Computed values

interstitial H in amorphous InGaZnO4 (cooled at 3 K/ps), 168-atom sample no. 2, Fermi level at the conduction band minimum, against ½H2 | DFT-HSE06 (remark: a learned potential made the glass; the activation energy is too high, to judge by measurements) | E_form,min + E_mig (long-range), charge +1: 0.36 eV
H at an interstitial site in amorphous In-Si oxide (In:Si = 5:1 at. ratio), 155-atom supercell, sample 5, E_F at the CBM, referenced to ½H2 | HISS (remark: a learned potential made the glass; the activation energy is too high, to judge by measurements on In-Ga-Zn oxides) | E_form,min + E_mig (long-range), charge +1: 0.55 eV
H interstitial in 3:1:2 (In:Si:Zn) amorphous In-Si-Zn oxide, 145-atom supercell, sample 3, E_F at the CBM, referenced to ½H2 | DD-PBE0 (remark: a learned potential made the glass; the activation energy is too high, to judge by measurements on In-Ga-Zn oxides) | E_form,min + E_mig (long-range), charge +1: 0.60 eV
H at an interstitial site in amorphous In-Ga oxide (In:Ga = 3:1 at. ratio), 180-atom supercell, sample 7, E_F at the CBM, referenced to ½H2 | HISS (remark: a learned potential made the glass; the activation energy is too high, to judge by measurements) | E_form,min + E_mig (long-range), charge +1: 0.25 eV